Computed values

TbBiO3 [No. 161] by HSE06 → crystallographic density Dx 8.32 g/cc, decomposition energy ΔEd (compound minus competing phases) 72 meV atom⁻¹
SrHf(BO3)2 [R-3] by r2SCAN → cell volume per atom 12 Å³/atom
Lu5Zr3Co16 [No. 115] by r2SCAN → crystallographic density Dx 10.05 g/cc, decomposition energy ΔEd (compound minus competing phases) 14 meV atom⁻¹, cohesive energy 4.97 eV atom⁻¹, density of states at the Fermi energy 0.75 per eV per atom
LiAgSb [No. 216] by r2SCAN → line resistivity at 8 nm linewidth and 300 K (square cross-section, r2SCAN) 25.8 μΩ cm
Zn2Si5O12 [No. 19], (100) surface plane by r2SCAN → ionization energy 6.7 eV
Cs4AgNi2AuO8 [No. 8] by harmonic phonons (r2SCAN+U, with PBEsol+U's Born charges) → softest zone-centre optic mode frequency (r²SCAN+U, negative when imaginary) 34 cm^-1, max. phonon frequency at q = 0 (r2SCAN+U, without NAC) 710 cm^-1, lowest phonon frequency at cell-doubling wave vectors (r2SCAN+U, negative if imaginary) 16 cm^-1, imaginary soft-mode frequency from r2SCAN with a Hubbard U correction (most negative value, 0 if none) 0 cm^-1, highest lattice vibrational frequency from r2SCAN with a Hubbard U correction 736 cm^-1, average vibrational frequency from r2SCAN with a Hubbard U correction 279 cm^-1
NaTa3Ir3CuSnGeSb2 [R3m] by HSE06 → phonon thermal conductivity along a at 300 K from the BTE with HSE06 force constants 10.50 W/m·K, κ_lat along the b axis at 300 K from the phonon Boltzmann equation in HSE06 10.50 W/m·K, κL along c at 300 K (HSE06, phonon BTE) 2.97 W/m·K, κ-weighted median phonon MFP (HSE06, BTE, 300 K) 35.9 nm, average lattice thermal conductivity without isotope scattering at 300 K from the Boltzmann transport equation using HSE06 8.07 W/m·K, fractional four-phonon scattering rate Γ4/Γ_tot of heat-carrying phonons at 300 K from the HSE06 Boltzmann transport equation (BTE) 4.0 %
AcHO [No. 62], (201) surface plane by r2SCAN → surface energy 0.8 J m-2
ordered Sn0.125Ge0.875Te [No. 160] by HSE06 → calculated band gap in the presence of spin-orbit coupling 0.51 eV
Cu3Si [No. 194] by r2SCAN → G-modulus 64 GPa, Young's modulus (Y) 169 GPa
Ti3O4F [Cmcm], (111) surface by PBEsol → surface energy 0.6 J m-2
Hf2CN [No. 166] by r2SCAN → cell volume per atom 12 Å³/atom
In6RuSi2O8 [No. 225] by r2SCANh → cell volume per atom 15 Å³/atom
Pr2IBrCl4 [No. 6] by r2SCAN+rVV10 → cell volume per atom 28 Å³/atom
Pr3Os [No. 62] by r2SCAN → crystallographic density Dx 8.36 g/cc, decomposition energy ΔEd (compound minus competing phases) 6 meV atom⁻¹, density of states at the Fermi energy 0.93 per eV per atom
Mg2Ti3O8 [No. 12] by r2SCANh, of the electrons alone, at long wavelengths → linear birefringence 0.375, RI 2.073